DFT results

crystal & space group & case & functional & remark & ¹⁷O principal hyperfine coupling constant (smallest in magnitude) [MHz] & oxygen-17 hyperfine interaction tensor eigenvalue with the middle absolute value [MHz] & principal component of A(¹⁷O) with the largest absolute value [MHz] & core-polarisation term of the isotropic ¹⁷O HFCC [MHz] \\
\hline
alpha-Al2O3 & R-3c & P on O's site, charge 0, spin 1/2, about C2 symmetry, nucleus: O with 4 Al at 1.81 to 2.12 Å, 2.79 Å from the atom with the most spin, mean of 2 alike & HSE06 & - & -4.19 & -4.46 & -10.0 & 1.07 \\
m-hafnium(IV) oxide & - & oxygen divacancy, charge +1, spin 1/2, on the O site with 4 Hf at a mean 2.20 Å and the O site with 3 Hf at a mean 2.08 Å, about C1 symmetry, nucleus: O with 4 Hf at 2.16 to 2.27 Å, 6.05 Å from the atom with the most spin & HSE06 & - & -7.52 & -7.66 & -11.2 & 0.74 \\
ordered Hf$_{0.5}$Zr$_{0.5}$O$_{2}$ & Pc, No. 7 & Ga-on-Hf substitution, polar orthorhombic phase, Hf and Zr in alternate (001) planes, charge +1, spin 1, about C1 symmetry, nucleus: O with 1 Ga at 1.95 Å and 2 Zr at 2.05 to 2.20 Å, 2.73 Å from the atom with the most spin & HSE06 & a lower, rearranged state exists & 0.06 & 1.04 & -9.70 & 2.96 \\
quartz (silicon(IV) oxide) & P3$_{2}$21, No. 154 & N-on-O substitution neighboring a Ga-on-Si substitution, charge -1, spin 1/2, about C1 symmetry, nucleus: O with 2 Si at 1.61 to 1.63 Å, 2.68 Å from the atom with the most spin & HSE06 & - & 1.26 & 1.40 & -17.3 & 4.87 \\
anatase titanium(IV) oxide & I4$_{1}$/amd, No. 141 & vacant Ti site, charge 0, spin 1, about C1 symmetry, nucleus: O with 1 O at 1.21 Å and 2 Ti at 2.47 to 2.69 Å, 1.21 Å from the atom with the most spin & HSE06 & the state is in doubt & 46.2 & -79.3 & -81.1 & 68.0 \\
monoclinic gallium sesquioxide & - & native O interstitial neighboring an Al-on-Ga substitution, charge +1, spin 1/2, on the Ga site with 6 O at a mean 2.00 Å, about C1 symmetry, nucleus: O with 1 O at 1.31 Å and 1 Al at 1.91 Å, part of the defect and with the most spin & HSE06 & - & 43.1 & 45.8 & -234 & 76.4 \\
monoclinic ZrO2 & P21/c & As on Zr's site, charge 0, spin 1/2, about C1 symmetry, nucleus: O with 1 As at 1.78 Å and 2 Zr at 2.18 to 2.25 Å, 1.78 Å from the atom with the most spin & HSE06 & this charge is never the stable one & -22.5 & -23.2 & -70.0 & 12.2 \\
rutile germanium(IV) oxide & - & Al-on-Ge substitution, charge 0, spin 1/2, about Cs symmetry, nucleus: O with 3 Ge at 1.87 to 1.93 Å, 2.65 Å from the atom with the most spin, mean of 2 alike & HSE06 & - & 2.28 & 2.62 & -9.32 & 2.90 \\
InGaZnO4 & P2/m & N on O's site, Ga and Zn ordered in rows, charge 0, spin 1/2, on the O site with 2 Ga and 2 Zn at a mean 2.03 Å, about Cs symmetry, nucleus: O with 2 Ga at 1.88 to 2.20 Å and 2 Zn at 1.97 to 1.98 Å, 2.77 Å from the atom with the most spin, mean of 2 alike & HSE06 & - & -9.02 & -9.19 & -27.1 & 4.62 \\
bixbyite In2O3 & Ia-3 & Cu on In's site, charge +1, spin 3/2, on the In site with 6 O at a mean 2.18 Å, about C1 symmetry, nucleus: O with 1 Cu at 2.01 Å and 3 In at 2.17 to 2.23 Å, 2.01 Å from the atom with the most spin, mean of 2 alike & HSE06 & the ground state is unsure & -6.52 & -7.19 & -37.4 & 8.61 \\
elemental silicon & - & interstitial O atom neighboring an interstitial N atom, charge 0, spin 1/2, about Cs symmetry, nucleus: O with 2 Si at 1.64 to 1.66 Å, part of the defect, 2.87 Å from the atom with the most spin & HSE06 & this charge is never the stable one & -13.2 & -13.4 & -14.2 & -0.12 \\
disilicon dinitride oxide & Cmc2$_{1}$, No. 36 & interstitial H atom neighboring a N-on-O antisite, charge -1, spin 1/2, about Cs symmetry, nucleus: O with 2 Si at 1.62 Å, 3.44 Å from the atom with the most spin & HSE06 & this charge is never the stable one & -24.1 & -24.3 & -36.0 & 2.62 \\